DFT results

[GGA-PBEsol] Ba3SrCd4Sb4Br4 (space group Pm): avg. distance from Sr to its 6 NNs = 3.200 angstrom, avg. distance from Ba to its 6 NNs = 3.325 angstrom
[DD-r2SCANH] Al1 N7 Sc6 (space group R-3, #148): theoretical largest gap near EF = 1.262 eV, theoretical energy gap between occupied and unoccupied states = 1.262 eV
[mBEEF] Fe3Sn (space group P63/mmc): N(E) within ~0.4 eV of EF = 0.550 states/eV per atom, spin polarization near the Fermi level = -23.67 %, largest atomic spin magnetic moment = 2.540 μ_B [experimental value: ordered moment = 2.27 μB (D0_19, for Fe, 77 K)]
[TASK] NaCrSe2 (space group P-3m1), neutral Se interstitial, 36-atom cell: net μ_spin per cell = 27 μ_B, largest atomic spin magnetic moment = 3.488 μ_B
[LDA] arsenic triselenide (space group C2/m, #12): theoretical largest gap near EF = 0.540 eV, theoretical energy gap between occupied and unoccupied states = 0.540 eV [experimental value: As2Se3 (amorphous): optical gap = 1.7 eV (optical absorption edge)]
[r2SCAN+D3(BJ)] Ba2 Ge1 O2 S2 (010) (space group P21/m, #11), film thickness 9.2 Å: EA = 2.43 eV
[r2SCAN+rVV10] Ge2SbPTe6 (space group Pm): avg. distance from Sb to its 6 NNs = 3.009 angstrom, avg. distance from P to its 6 NNs = 2.830 angstrom
[SevenNet-l3i5 (machine-learned potential)] Mn5 P8 Sc4 Ti6 Zr1 (space group Cmm2, #35): cell volume per atom = 14.8 Å³/atom
[LDA] HfSn2PtS8 (space group P3m1), Se substituting for S (site 6 of 8), 1 in 24: substitution energy = 0.35 eV
[r²SCAN] Ag1 Na1 O1 (space group Cmme, #67), cobalt replacing silver, 1 of 8 replaced: substitution energy = -0.28 eV
[vdW-DF3-opt2] As1 F5 Ge1 (space group P1, #1): cell volume per atom = 16.0 Å³/atom
[PET-MAD-S 1.6 (machine-learned potential)] Y5ScAl4 (space group P4/mmm): Voigt–Reuss–Hill shear modulus = 37.43 GPa, aggregate Young's modulus Y (VRH) = 91.82 GPa, elastic stiffness coefficient c11 = 87.24 GPa, elastic stiffness coefficient c12 = 38.47 GPa, elastic stiffness coefficient c13 = 43.58 GPa, elastic stiffness coefficient c33 = 77.88 GPa
[LAK] K2CuCoH6 (space group P-3m1), (11-20) surface, 11.1 Å film (remark: doubtful: it includes the strain energy of another functional's geometry): specific surface energy = 0.43 J m⁻²
[r²SCAN] Al4 Ga3 N7 (space group C2/m, #12), neutral vacancy on the aluminum sublattice (site 2 of 2), 42 atoms per supercell: average nearest-neighbor outward relaxation at the defect site = 0.156 angstrom, greatest distance moved by any host atom = 0.184 angstrom
[r2SCAN+SOC] Al1 Ru2 Si1 (space group P4/mmm, #123), iridium replacing ruthenium, 1 of 16 replaced (remark: doubtful: it includes the strain energy of another functional's geometry): substitution energy = -0.46 eV
[r²SCAN] Sc3 Si1 Te2 (space group C2/m, #12), germanium replacing silicon, 1 of 6 replaced: a = 7.030 angstrom, b-axis lattice constant = 12.17 angstrom, c-axis lattice parameter = 7.122 angstrom, average bond length at the dopant site (6 nearest neighbors) = 2.727 angstrom, relative variation of the volume per atom = 0.138 %
[rev-vdW-DF2] ordered Pt2AgSe3.75S0.25 (space group Pm, #6): N(E) within ~0.4 eV of EF = 0.451 states/eV per atom
[HSE] As1 Cl1 Sr2 (11-20) (space group R-3m, #166), film thickness 11.1 Å (remark: doubtful: it includes the strain energy of another functional's geometry): specific surface energy = 0.70 J m⁻²
[HSE] As2 La1 Zn2, (10-11)-oriented film, thickness t ≈ 10 Å (ordered-cell indices), Mg substitution at the outermost Zn sites: N(E) within ~0.2 eV of EF = 0.359 states/eV per atom
[r²SCAN] Co1 Rh4 (space group I4/m, #87), neutral vacancy on the cobalt sublattice, in the cobalt-rich limit, using a cell of 30 atoms (remark: doubtful): formation energy E_f = 1.59 eV
[r²SCAN] 1T-VS2 (space group P-3m1), C substituting for S, 1 in 18: N(E) within ~0.4 eV of EF = 0.412 states/eV per atom, spin polarization near the Fermi level = 64.79 %, net μ_spin per cell = 7.023 μ_B, largest atomic spin magnetic moment = 1.126 μ_B
[r2SCAN+rVV10] Co1 Ge1 Pd1 (space group P-62m, #189), neutral vacancy on the germanium sublattice (next to 3 Co, 2 Ge and 6 Pd), 27 atoms per supercell (remark: not the ground state; doubtful): net μ_spin per cell = 15.31 μ_B
[r²SCAN] Cu1 Ge1 N1 O1 (space group Pmc21, #26) (remark: doubtful: two programs disagree under PBEsol): heat of formation = -0.66 eV per atom
[HISS] chalcopyrite cadmium tin phosphide: theoretical largest gap near EF = 1.663 eV, theoretical energy gap between occupied and unoccupied states = 1.663 eV [experimental value: band gap = 1.17 eV (chalcopyrite, 298 K, direct)]
[BEEF-vdW] Ni1 Pt1 Rh2 (space group P4/mmm, #123), cobalt replacing nickel, 1 of 8 replaced (remark: doubtful: it includes the strain energy of another functional's geometry): substitution energy = -0.12 eV
[r²SCAN] Ir2 Sn2 Zn1 (space group P-3m1, #164), neutral iridium-on-zinc antisite defect, 30 atoms per supercell: average nearest-neighbor outward relaxation at the defect site = 0.116 angstrom, greatest distance moved by any host atom = 0.204 angstrom
[r²SCAN] ordered ScHf0.5Zr2Ti0.5 (space group P4/mmm, #123), neutral titanium-on-scandium antisite defect (next to 4 Ti and 8 Zr), 32 atoms per supercell: N(E) within ~0.4 eV of EF = 1.409 states/eV per atom
[HSE] ordered PbSe0.75Te0.25 (space group Cmmm, #65), antimony replacing tellurium, 1 of 4 replaced: theoretical largest gap near EF = 0.387 eV, theoretical energy gap between occupied and unoccupied states = 0.000 eV
[r²SCAN] Mg1 O7 Zn6 (space group Imm2, #44), neutral vacancy on the zinc sublattice (site 2 of 3), 28 atoms per supercell: average nearest-neighbor outward relaxation at the defect site = 0.199 angstrom, greatest distance moved by any host atom = 0.228 angstrom
[GGA-PBEsol] Mo1 Ta3 W2, (100)-oriented film, thickness ≈ 8 Å, indices referred to the ordered cell: work function φ = 3.97 eV
[MACE-MPA-0+D3(BJ) (machine-learned potential)] ordered CaS0.8Se0.2 (space group C2/m, #12) (remark: without LO-TO splitting): highest-frequency Γ mode without LO–TO splitting = 262 cm⁻¹
[LAK] D019 WIr3, tantalum replacing tungsten, x_Ta = 16.7%: N(E) within ~0.4 eV of EF = 0.487 states/eV per atom